Formula, Symmetry, Case, Functional, Remark, Conduction-band effective mass [m₀]
Sn3SSe5, Cm, "two-dimensional crystal, number of layers: 2", r2SCAN+D3(BJ), doubtful, 0.33
ordered PbS0.8Se0.2, C2/m, -, DFT-PBE, doubtful, 0.15
ordered Al1.5Ga0.5BP3, Pm, -, PW91, -, 0.40
PtS2, P-3m1, -, rev-vdW-DF2, -, 0.29
ordered GeSn0.5Si1.5N4, C2, -, DFT-PBEsol, -, 0.31
ordered In0.5Ga0.5S0.5Se0.5, R3m, -, r2SCAN+D3(BJ), -, 0.14
Sn3SiGe2O12, P2, -, DFT-PBE, -, 0.45
CaInAlO4, R3m, -, DFT-PBEsol, -, 0.32